First-principles data

Calculations on Zn substituting for Si (next to 3 Co, 5 Sc and 1 Si) in Sc3Co2Si3 in Cmcm (1 in 18) with PBEsol yield a N(E) within ~0.4 eV of EF of 0.674 states/eV per atom.

Calculations on Y2TeSe in No. 160 with LDA (remark: doubtful) yield a N(E) within ~0.4 eV of EF of 0.359 states/eV per atom.

With SOGGA, we obtain for Pt substituting for Ti (12-fold site) in Ti5Te4 in I4/m (1 in 15) a N(E) within ~0.4 eV of EF of 0.891 states/eV per atom.

With PBEsol+SOC, we obtain for Pt substituting for Fe in Co2FeSi in Fm-3m (25% Pt) a N(E) within ~0.4 eV of EF of 0.894 states/eV per atom, a net spin magnetisation per cell of 17.57 Bohr magnetons, a maximum local spin moment of 2.738 Bohr magnetons and a highest atom-resolved orbital moment mL in absolute value of 0.049 Bohr magnetons.

With PBEsol, we obtain for Ca2Cu7Al3 in P2/m a N(E) within ~0.4 eV of EF of 0.440 states/eV per atom.

With r2SCAN, we obtain for MnFe3Co3Pt in P4mm (remark: not the ground state) a N(E) within ~0.4 eV of EF of 0.782 states/eV per atom, a spin polarization near EF of -59.40 % and a maximum local spin moment of 3.491 Bohr magnetons.

With r2SCAN, we obtain for a neutral Ca vacancy defect (v_Ca) in Ca3ZnAl3Ge2 in No. 189 (27-atom cell) a N(E) within ~0.4 eV of EF of 0.239 states/eV per atom.

Calculations on BaRuIn3 in No. 221 with r2SCAN+SOC yield a N(E) within ~0.4 eV of EF of 0.507 states/eV per atom.

Calculations on rhombohedral barium bismuth oxide with PBEsol yield a N(E) within ~0.4 eV of EF of 0.072 states/eV per atom.

Calculations on Bi substituting for Si in Sc6PdSi2 in P31m (1 in 6) with optB88-vdW (remark: doubtful: the cells may differ in a second way, such as a distortion that only some of them made, so their differences needn't come from the stated change) yield a N(E) within ~0.4 eV of EF of 1.234 states/eV per atom.

With r2SCAN-L, we obtain for a neutral Fe vacancy defect (v_Fe) in ZrTi3Fe4 in No. 123 (32-atom cell) a N(E) within ~0.4 eV of EF of 0.419 states/eV per atom.

Calculations on Mg8In in No. 139 with HSE06 yield a N(E) within ~0.4 eV of EF of 0.342 states/eV per atom.